Calculated properties

[r2SCAN ΔSCF on r2SCAN+rVV10 geometries] bare Ti(0001) surface, Cl atom (bonded to 3 Ti of the surface; one of 2 alike) of reacted HfCl4 (split into Cl2Hf (on Ti) and 2 × Cl (on Ti)), 0.84 nm⁻² coverage (remark: not checked against measurements; other products may be lower): core-level Cl 2p3/2 binding-energy shift (relative to Cl bonded to Hf in gaseous HfCl4, after adding the adsorbate-free surface's work function) = -1.95 eV, initial-state part of the Cl 2p3/2 shift (relative to Cl bonded to Hf in gaseous HfCl4, after adding the adsorbate-free surface's work function) = 0.78 eV, final-state (screening) part of the Cl 2p3/2 shift (relative to Cl bonded to Hf in gaseous HfCl4, after adding the adsorbate-free surface's work function) = -2.73 eV
[r2SCAN ΔSCF on r2SCAN+rVV10 geometries] bare W(110) surface, Cl atom (bonded to Ti, and to W of the surface; one of 4 alike) of intact adsorbed TiCl4, 0.88 nm⁻² coverage (remark: not checked against measurements; at best metastable, as a reacted form is lower): core-level Cl 2p3/2 binding-energy shift (relative to Cl bonded to Ti in gaseous TiCl4, after adding the adsorbate-free surface's work function) = -2.34 eV, initial-state part of the Cl 2p3/2 shift (relative to Cl bonded to Ti in gaseous TiCl4, after adding the adsorbate-free surface's work function) = 0.05 eV, final-state (screening) part of the Cl 2p3/2 shift (relative to Cl bonded to Ti in gaseous TiCl4, after adding the adsorbate-free surface's work function) = -2.39 eV
[PBEsol ΔSCF on r2SCAN+rVV10 geometries] p(2×1)-O/Mo(110) (0.5 ML, threefold hollow), Cl atom (bonded to Hf, and to Mo of the surface) of intact adsorbed HfCp2Cl2, 0.89 nm⁻² coverage (remark: not checked against measurements): core-level Cl 2p3/2 binding-energy shift (relative to Cl bonded to Hf in gaseous HfCp2Cl2, after adding the adsorbate-free surface's work function) = -0.29 eV
[PBEsol ΔSCF on r2SCAN+rVV10 geometries] silicon (100) surface (2×1) whose dimers each carry one hydrogen atom and one OH group, with all the groups on the same side of the row, Cl atom (bonded to Ta; one of 5 alike) of intact adsorbed TaCl5, 0.85 nm⁻² coverage (remark: not checked against measurements; the surface is metastable, as it has a lower form): core-level Cl 2p3/2 binding-energy shift (relative to Cl bonded to Ta in gaseous TaCl5, a mean over 5 such atoms) = -2.56 eV